Within r²SCAN+SOC, a (100)-oriented surface of La-Cu-Zn-Ga compound LaCuZnGa2 in I-4m2, No. 119 (thickness t = 8.5 Å) is found to have a surface formation energy of 1.3 J/m^2. Within r2SCAN, WMo4Ge10 (tungsten molybdenum germanide) in Fmmm, No. 69 is found to have a density of states within about 0.4 eV of the Fermi energy of 0.207 states/eV per atom. A (001)-oriented surface of RuP3 (ruthenium phosphide) in P-1, No. 2 (thickness t = 10.9 Å) was studied in PBEsol+DMFT, where its computed Eg equals 0.0 eV. Pb substituting for Sn in CaCuSn in Pnma (1 in 8) was studied in HSE06, where its substitution energy E_sub equals 0.3 eV. the (110) LaSO surface in Cmce, No. 64 (thickness t = 8.0 Å) was studied in PBEsol, where its IP equals 3.7 eV. A substitutional Ca impurity at the Sr site (Ca_{Sr}) in Ba-Sr-Pd compound BaSr2Pd in Cmcm, No. 63 (1/12 substitution) was studied in r²SCAN+SOC, where its density of states within about 0.4 eV of the Fermi energy equals 0.772 states/eV per atom. A (10-10)-oriented surface of HfN (hafnium nitride) in P63/mmc, No. 194 (thickness t = 5.4 Å) was studied in vdW-DF-cx, where its density of states within about 0.2 eV of the Fermi energy equals 0.434 states/eV per atom. Mo substituting for V in Nb6VAl in Pm-3 (1 in 4) was studied in PBEsol, where its substitution energy E_sub equals -0.2 eV. Within PBEsol, a slab model of the (0001) surface of Ru-Co compound Ru4Co (thickness ≈ 11 Å, indexed as {111} in the underlying cubic cell, Fe substituted for the outermost Ru) (remark: doubtful) is found to have a distance from a substituent to the closest unsubstituted atom of the slab of 2.563 Å. Within r²SCAN+rVV10, a substitutional W impurity at the Nb site (W_{Nb}) in Ta-Nb-Mo compound TaNbMo6 in P4/mmm, No. 123 (1/4 substitution) is found to have a substitution energy E_sub of 0.3 eV. Ba3Hf2ZrO9 in P-3m1 was studied in HSE06, where its computed width of the largest electronic gap close to EF equals 5.006 eV and its computed energy gap between occupied and unoccupied states equals 5.006 eV. Within r2SCAN, LaGa2Si2 (lanthanum gallium silicide) in P-3m1, No. 164 is found to have a mean atomic volume of 22 Å³/atom. Ni substituting for Fe in FePd7 in Fm-3m (1 in 4) was studied in r2SCAN, where its substitution energy E_sub equals 0.7 eV. A neutral As-site vacancy (V_{As}) (site 1 of 2) in Al7P5As2 in R3m, No. 160 (56-atom simulation cell) was studied in LDA (remark: doubtful: the moment doesn't fit the electron count, so bands are partly filled on this k-mesh), where its total spin magnetic moment of the cell equals 0.567 μB and its largest single-site spin moment (m_max) equals 0.120 μB. A neutral In-site vacancy (V_{In}) (site 5 of 6) in ScIn6GaN8 (scandium indium gallium nitride) in Pm, No. 6 (32-atom simulation cell) was studied in LDA, where its computed energy gap between occupied and unoccupied states equals 0.000 eV. A neutral Te vacancy in Sr4SbTe3 in Pm-3m (32-atom cell) was studied in HSE12s, where its density of states within about 0.4 eV of the Fermi energy equals 0.431 states/eV per atom. Within rev-vdW-DF2, a substitutional Bi impurity at the Te site (Bi_{Te}) (site 1 of 2) in W3NbSe6Te2 in P3m1, No. 156 (1/6 substitution) (remark: doubtful: it includes the strain energy of another functional's geometry) is found to have a substitution energy E_sub of 1.5 eV. Within r2SCAN, a (110)-oriented surface of Pt-Au compound Pt4Au5 in I4/mmm, No. 139 (thickness t = 6.0 Å) is found to have a density of states within about 0.2 eV of the Fermi energy of 0.809 states/eV per atom. A substitutional Cs impurity at the Ba site (Cs_{Ba}) (next to 12 Ag and 6 Au) in Ba-Au-Ag compound Ba2Au5Ag5 in Pmmm, No. 47 (1/4 substitution) was studied in r²SCAN+SOC (remark: doubtful: it includes the strain energy of another functional's geometry), where its substitution energy E_sub equals 1.8 eV. Within PBEsol, the (100) surface of Pb2HgS3 in C2/m (12.0 Å film) is found to have an electron affinity of 3.5 eV. Within r2SCAN, the (11-20) surface of K3Na3Bi2 in P3m1 (11.3 Å film) is found to have an IP of 3.0 eV. Within HSE06, the (11-20) Cd2MgSe2Te surface in P3m1, No. 156 (thickness t = 4.4 Å) is found to have a computed Eg of 3.1 eV. A (100)-oriented surface of Cs2RbI3 (cesium rubidium iodide) in Immm, No. 71 (thickness t = 8.0 Å) was studied in r2SCAN, where its IP equals 5.2 eV. Within r2SCAN, the (010) surface of CdZn3Se2Te2 in Cm (6.3 Å film) is found to have an IP of 5.9 eV. A (110)-oriented surface of Ta-Nb-Ru compound Ta2NbRu in Fm-3m, No. 225 (thickness t = 6.8 Å) was studied in HISS+SOC (remark: doubtful: it includes the strain energy of another functional's geometry), where its surface formation energy equals 3.0 J/m^2. An atomically thin sheet of Mg2SeI2 in R-3m, No. 166 (thickness 1 layer) was studied in r²SCAN+D3(BJ), where its electron affinity equals 3.2 eV. A (110)-oriented surface of Hf2FePtSb2 (hafnium iron platinum antimonide) in I-42d, No. 122 (thickness t = 6.6 Å) was studied in r2SCAN (remark: doubtful), where its magnetic moment equals 0.2 μB per atom. A neutral Te-on-Hg antisite (site 2 of 4) in Hg6SeTe5 in P2 (24-atom cell, from the pure elements) was studied in WC (remark: doubtful: it includes the strain energy of another functional's geometry), where its formation energy E_f equals 1.1 eV. Within r²SCAN+rVV10, Sr2CoReO6 (strontium cobalt rhenium oxide) in P21/c, No. 14 (remark: not the ground state) is found to have a magnetic moment of 0.2 μB per atom. Ru2P3N in Pm, No. 6 was studied in MACE-MPA-0 (machine-learned potential), where its bulk elastic modulus equals 147 GPa. CaFeIrP2 (calcium iron iridium phosphide) in I-4m2, No. 119 was studied in HISS, where its density of states within about 0.4 eV of the Fermi energy equals 0.201 states/eV per atom. Within HSE12, a neutral O-site vacancy (V_{O}) in NaNbO3 (sodium niobium oxide) in R3c, No. 161 (40-atom simulation cell) (remark: doubtful: the cells may differ in a second way, such as a distortion that only some of them made, so their differences needn't come from the stated change) is found to have a computed width of the largest electronic gap close to EF of 2.688 eV. In experiments on undoped NaNbO3 (Pbcm), the band gap is 3.4 eV (approximate typical value).